Simulation summary

Experimentally, ZrN (NaCl type, Fm-3m) has a density of 7.349 g/cm³ (X-ray density). Calculations on ZrN (P63/mmc) with GGA-PBEsol yield a cell length a of 3.158 angstrom, a unit cell dimension c of 5.429 angstrom, a D_calc of 7.455 g/cm³, a mean nearest-neighbour distance of 2.273 angstrom and a shortest interatomic contact of 2.273 angstrom.
Calculations on the (11-20) surface of MgGeN2 (P3m1) (4.9 Å film) with PBE+D3(BJ) yield an ionisation energy of 4.97 eV.
Calculations on the (001) face of AlCsBr4 (Pnma) (10.3 Å thick film) with GGA-PBE yield a surface formation energy of 0.03 J/m².
With r²SCAN, we obtain for a neutral vacancy on the palladium sublattice in L10 PtPd (P4/mmm) (32-atom supercell) a mean density of states in a window of roughly ±0.4 eV centred on E_F of 1.398 states/eV per atom.
Calculations on NaScHgCd (P4mm) with GGA-PBEsol yield a calculated VBM–CBM gap of 0.00 eV.
With GGA-PBE, we obtain for the (110) face of NbP (I41md) (5.9 Å thick film) (remark: doubtful: it includes the strain energy of another functional's geometry) a surface formation energy of 2.13 J/m².
With r²SCAN+D3(BJ), we obtain for a 2D slab of ZrTe5 (Cmcm) (3 layers thick) a mean nearest-neighbour distance of 2.887 angstrom, a vertical distance between the top and bottom atoms of 20.20 angstrom and an average interlayer distance d of 7.392 angstrom.
Calculations on the (110) face of KCsTe3 (Cmc21) (13.9 Å thick film) with GGA-PBE yield a surface formation energy of 0.13 J/m².
With MACE-MPA-0 (machine-learned potential), we obtain for a carbon-on-nitrogen substitution (site 4 of 8) in GeSi2N4 (Pm) (on 1 of 16 sublattice sites) a substitution energy of 2.69 eV.
With HSE03, we obtain for the (001) surface of W2MoSi6 (C222) (6.6 Å film) a calculated VBM–CBM gap of 0.00 eV.
With r²SCAN, we obtain for a neutral vacancy on the phosphorus sublattice (next to 4 Al, 1 Ga and 1 Sc) in Al2GaScP4 (P4/mmm) (referenced to the elemental phases, 32 atoms per supercell, biaxial ε_∥ = +3% in (001)) a formation enthalpy of 1.07 eV.
Calculations on SnSi2HfO8 (Pmmm) with MACE-MPA-0 (machine-learned potential) yield a formation energy from the elements of -2.64 eV atom⁻¹.